bare Ru(0001), reaction HfI4 → HfI4* (between the inhibitors) at a full inhibitor layer of bis(dimethylamino)dimethylsilane (bound by SiMe2(NMe2)2 → SiC6H17N2* + ½ H2; 1.9 per nm²), 1.57 nm² cell, gas at 10 Pa / transition-state theory on optB88-vdW//r²SCAN+rVV10 (remark: not checked against measurements; from a constrained structure, not a true saddle; the inhibitors move aside, over an unknown barrier; the top may be a constrained point on the way into the layer; with estimated vibrations) / log10 of the net rate per site in s⁻¹ at 150 °C, ignoring competing reactions: -6.6 / log10 of the net rate per site in s⁻¹ at 250 °C, ignoring competing reactions: -5.6 / log10 of the net rate per site in s⁻¹ at 350 °C, ignoring competing reactions: -4.9
amorphous In-Ga-Zn oxide (In:Ga:Zn = 2:1:2), H on metal at an O vacancy holding two H (charge 0) / LAK on r²SCAN geometries (remark: such values missed their lab check, which had only other elements; a learned potential made the glass; some sites include a lasting rearrangement of the glass) / arithmetic mean of the ²H C_Q magnitudes at 8 sites: 0.067 MHz / ²H C_Q magnitude (min. of 8 sites): 0.028 MHz / largest absolute ²H quadrupole coupling constant C_Q among 8 sites: 0.090 MHz / 1σ dispersion in the magnitude of C_Q (e²qQ/h) for ²H over 8 sites: 0.019 MHz
reaction 1/2 [IrCl3]2(g) + 3/2 SiH(CH3)3(g) → Ir(s) + 3/2 SiCl(CH3)3(g) + 3/2 HCl(g) / ωB97M(2) with measured sublimation enthalpies (remark: the same calculation in ωB97M-V missed its lab check) / ΔH$_{rxn}$(298 K): -3.48 eV
the gas-phase dissociative electron attachment e⁻ + SnH(OH)3 → SnH(OH)2 + OH⁻ / B2GP-PLYP-D3(BJ)//ωB97X-D3(BJ) (remark: not checked against measurements) / reaction threshold energy from thermochemistry at 0 K: 2.15 eV
free-standing HfO$_2$ slab (parent phase: tetragonal P42/nmc, orientation: (100), cation layers: 8), indices based on a 3.6 × 3.6 × 5.2 Å unit cell, F substituted for 1 O per 37 Å² on each face, 2 F per O removed / r²SCAN+rVV10 (remark: the same calculation in HSE06 missed its lab check; it may have no barrier to the lower form; only metastable; the k-mesh can miss a band edge) / IP (bulk VBM, higher-vacuum-level side): 9.27 eV / bulk-referenced ionization potential on the side with the lower vacuum level: 8.64 eV
phosphosilicate glass (PSG) with P:Si = 1:8 (Si$_{32}$P$_4$O$_{74}$ model), reaction Si-O + HBr → Si-Br + H-O of one molecule with one Si-O bond, in the product state after cleavage of one typical Si–O bond (length 1.62 Å, Si–O–Si angle 148°, Si center bound to 4 O, departing O to 2 Si) / r²SCAN+rVV10 (remark: the glass is a bond-switching model) / Bader charge on Si at the site of attack: 3.13 e / leaving O Bader charge: -1.48 e / q$_{Bader}$(Br of the molecule): -0.67 e / Bader charge on the transferred H atom: 0.66 e
Mo(110) (clean surface), surface Mo atom (bonded to H and 10 Mo; level with the adsorbate-free surface's top heavy atom; one of 2 alike) beside the adsorbed product of the step EtSH → SEt* + H* (EtSH dissociates at a bond to H), adsorbed at a surface density of 0.89 × 10¹⁴ per cm² / r²SCAN ΔSCF on r²SCAN+rVV10 geometries (remark: its lab check passed, but had no case like this; the product may have lower forms) / Mo 3d5/2 binding energy (referenced to the Fermi level, calibrated to one measured line): 227.75 eV / ΔE$_B$(Mo 3d5/2) relative to the substrate line: -0.15 eV / ΔBE_initial(Mo 3d5/2) vs. substrate peak: -0.01 eV / Mo 3d5/2 final-state shift vs. the substrate line: -0.14 eV
the gas-phase reaction Ni(dmap)2 + H2 → NiH(dmap) + Hdmap, dmap: 1-dimethylamino-2-propoxo / transition-state theory on ωB97M(2)//PBE0-D3(BJ) (remark: not checked against measurements; the saddle lies below the separated products; far from the other functionals; a ground state's spin is unsure; the products need a change of spin; oxidative addition wasn't searched) / log10(k′/s⁻¹), with k′ the pseudo-first-order rate constant at 100 Pa co-reactant and 200 °C: -13.7 / log10(k′/s⁻¹), with k′ the pseudo-first-order rate constant at 100 Pa co-reactant and 300 °C: -10.6 / log10(k′/s⁻¹), with k′ the pseudo-first-order rate constant at 100 Pa co-reactant and 400 °C: -8.4
α-quartz SiO2(0001) with 9.7 geminal silanols per nm², etch step (*O)2SiF2 + PF3(g) → (*O)SiF3 + *OPF2 (PF3 breaking the Si-O back bond), 1.44 nm² cell / RPBE//r²SCAN+rVV10 (remark: not checked against measurements) / adsorption energy E$_{ads}$ before reaction (negative = exothermic): 0.10 eV / product energy minus the sum of the isolated reactant energies: 3.17 eV / reaction energy E$_{rxn}$ of product formation at the best site located, referenced to infinitely separated reactants: 2.36 eV
C$_2$H$_5$* on Si-terminated TiSi(210) (cell axes b < c < a) / optB88-vdW//rev-vdW-DF2 (remark: the same calculation in rev-vdW-DF2 missed its lab check) / formation energy w.r.t. CH$_4$(g) + H$_2$(g): 1.04 eV
reaction of adsorbed H$_2$O with adsorbed Cl to form adsorbed HCl and adsorbed OH on the Al-terminated (110) facet of Al$_3$Ta / optB88-vdW//rev-vdW-DF2 (remark: not checked against measurements) / reaction energy with each species adsorbed separately: 0.40 eV
Al substituting for Co at the coincidence interface of Si-terminated CoSi2(111) with Ru(0001), most stable site, one solute atom per 0.86 nm², matched at 7:13 surface cells, rotated by 5.2°, Ru strained by 2% and 2% / DFT-r2SCAN (remark: an idealized interface, with no sites tried inside the Ru) / distance between the aluminum solute and its closest ruthenium neighbor: 2.62 Å / distance between the aluminum solute and its closest silicon neighbor: 2.65 Å / volume of the Voronoi polyhedron around the Al solute: 15.4 Å3
tetragonal P42/nmc ZrO$_2$ with Si substituting 6.25% of the cations, epitaxially strained to the (001) plane of the polar phase at 0% biaxial strain, in its own lowest-energy orientation, single Zr$_{30}$Si$_2$O$_{64}$ SQS / r²SCAN+rVV10 (remark: the tetragonal cell is distorted, and is tetragonal only on average) / average AIM (Bader) charge of Si: 3.31 e / average AIM (Bader) charge of Zr: 2.69 e / average AIM (Bader) charge of O: -1.36 e
V$_2$C [Pbcn], r2SCAN cell and atomic positions, with b > c > a / LAK + Boltzmann transport with a constant mean free path (remark: the same calculation in r2SCAN missed its lab check) / ordinary low-field Hall coefficient R$_H$ for B ∥ a at 295 K (negative for electrons): 8.88 ×10⁻¹⁰ m³/C / ordinary Hall effect (OHE) coefficient in a weak b-axis magnetic field at 295 K (negative for electrons): 2.04 ×10⁻¹⁰ m³/C / ordinary weak-field Hall coefficient at 295 K with the field along the c axis (negative for electron-like carriers): 5.24 ×10⁻¹⁰ m³/C / ordinary ⟨R$_H$⟩ (295 K, B → 0, orientation average): 5.39 ×10⁻¹⁰ m³/C
single tungsten adatom on the (310) surface of body-centered cubic tungsten, bulk-truncated surface, enlarged supercell with 156 sites / RPBE (remark: not checked against measurements) / formation energy, with the bulk as the reference state: 0.23 eV
β-Ga2O3 [C2/m], Mg on Ga's site next to interstitial H, charge 0, on the Ga site with 6 O at 1.94 to 2.07 Å, atom: O with 1 H at 0.98 Å, 2 Ga at 1.91 to 2.09 Å and 1 Mg at 2.19 Å, 1.0 Å from the defect / PBEsol ΔSCF on r²SCAN geometries (remark: such values missed their lab check) / oxygen 1s core-electron binding energy minus its value at the same site in the defect-free lattice: 1.86 eV / ΔE$_B$(O 1s) relative to the perfect-crystal O site average: 1.64 eV